Ti4AlN3 (P63/mmc), Pd substituting for Al, 25% Pd; r²SCAN+SOC; calculated E$_{LUMO}$ − E$_{HOMO}$: 0.000 eV
BaRhPdSb$_2$, (100)-cut slab, ca. 9 Å thick, in the ordered crystal's own setting, outermost Rh sites occupied by Co; HSE06 (remark: doubtful); electron work function: 3.77 eV
Sc2Pd3Al (P-3m1); PBEsol; elastic constant C$_{33}$: 216.3 GPa; elastic constant C$_{44}$: 28.15 GPa; isotropic Poisson ratio (VRH): 0.372; longitudinal sound velocity v$_l$ (polycrystalline): 5.039 km/s; polycrystalline transverse sound velocity: 2.274 km/s; Debye temperature (elastic): 301.4 K
InGaAlP$_3$ (P2$_1$, #4); r2SCAN; unit cell dimension a: 3.949 Å; b-axis lattice constant: 6.512 Å; unit cell dimension c: 10.47 Å
Pd5AuAl6 (P2/m), neutral Au-on-Pd antisite (site 2 of 3), 24-atom cell; SCAN; D(E) averaged from about 0.4 eV below to about 0.4 eV above E$_F$: 0.240 states/eV per atom
ScPtAg (P4/nmm), (001) surface, 8.7 Å film; HSE06; D(E) averaged from about 0.2 eV below to about 0.2 eV above E$_F$: 0.490 states/eV per atom
La$_2$YSb$_2$ (P4/mbm, #127); PBEsol; mean atomic volume: 30.3 Å³/atom
BaSr$_2$TaN$_3$ (Amm2, #38); PET-MAD-S 1.6+D3(BJ) (machine-learned potential); mean atomic volume: 20.6 Å³/atom
YClBr2 (C2/m), sheet, 3 layers; rVV10; energy of cleavage: 0.20 J/m²
SnGeSeTe(010) surface (Cc, #9), 12.6 Å thick; HSE06; IP: 4.90 eV
ZrTi$_4$(110) surface (I4/m, #87), 13.9 Å thick; r2SCAN; average distance from each atom to its closest neighbor: 2.817 Å; film thickness (nucleus to nucleus): 12.84 Å; separation of the closest pair of atoms: 2.754 Å
Mo$_4$Cr$_9$ (R-3m, #166); PET-OMat-S (machine-learned potential); Voigt–Reuss–Hill shear modulus: 61.36 GPa; modulus of elasticity (Hill average): 168.8 GPa; elastic constant C$_{11}$: 316.6 GPa; elastic constant C$_{12}$: 191.4 GPa; elastic constant C$_{13}$: 170.2 GPa; elastic constant C$_{33}$: 328.8 GPa
Zr$_2$VN$_2$(110) surface (C2/m, #12), 16.4 Å thick; PBEsol; electron work function: 2.93 eV
Ca$_3$Pd$_2$Sn$_3$ (P-1, #2), neutral calcium monovacancy (V$_{\mathrm{Ca}}$) (14-fold site), 32-atom supercell, elemental reference states; PBEsol; defect formation energy: 2.14 eV
Heusler ZrAu$_2$In, platinum incorporated on the gold sublattice (Pt$_{\mathrm{Au}}$), 1/16 substitution; r2SCAN (remark: doubtful); substitutional energy: -1.00 eV
Ca2BiAs (P4/mmm); PBEsol (remark: doubtful); D(E) averaged from about 0.2 eV below to about 0.2 eV above E$_F$: 0.375 states/eV per atom; Fermi velocity averaged over the Fermi surface: 9.043 10⁵ m/s